harmonic transition-state theory on optB88-vdW//rev-vdW-DF2 gives the reaction Mo((CH3)3CN)2(N(CH3)2)2* → Mo((CH3)3CN)2(N(CH3)2)* + N(CH3)2* on Si-terminated tetragonal MoSi2(112) precovered with 1.8 (CH3)3CN per nm² (surface cell area 1.65 nm²) (remark: the same calculation in rev-vdW-DF2 missed its lab check on clean surfaces' barriers; the barrier may be far too high, as the path may not begin at the reactant's lowest pose; the surface itself rearranges; the layer rearranges into a higher form than its reference, and a lower one may exist; may be too fast, as any rise to the separated fragments isn't counted) a log10 of the reactive sticking probability at 300 °C, assuming no blocking by the layer of -6.6.